unsupported (111) nanosheet comprising 5 cationic layers of orthorhombic Pca21-ZrO2, P ∥ c, 1 HCl(ads) per face, 46 Å² cell; one-shot HSE06 on r2SCAN+rVV10 orbitals and geometries (remark: not checked against measurements); E(parent bulk) − E(monoclinic P21/c bulk) 62.4 meV per cation
unsupported (001) nanosheet comprising 6 cationic layers of orthorhombic Pca21-HfO2, bulk polarization along c, 1×2 supercell, OH⁻ on the positive termination and H⁺ on the negative one, each at a coverage of 3 per 52 Å² cell; r2SCAN on r2SCAN+rVV10 geometries (remark: not checked against measurements); E(parent bulk) − E(monoclinic P21/c bulk) 61.7 meV per cation